Formula; Case; Functional; Remark; log10 of the equilibrium fractional coverage by the intact molecule at 400 °C, ignoring reactions
a-SiO2 (4.1 OH/nm²); "MoCl5 adsorbed on a full inhibitor layer of tris(dimethylamino)(methyl)silane (bound by SiMe(NMe2)3 + H* → SiC5H15N2* + C2H7N; 1.4 per nm²), 10 Pa gas pressure, 1.45 nm² cell"; transition-state theory on optB88-vdW//r²SCAN+rVV10; "not checked against measurements; one patch of a glass that a learned potential made; the adsorbed precursor is ionized, so this holds only at about one per cell; the slab has a lower form; with estimated vibrations"; -6.2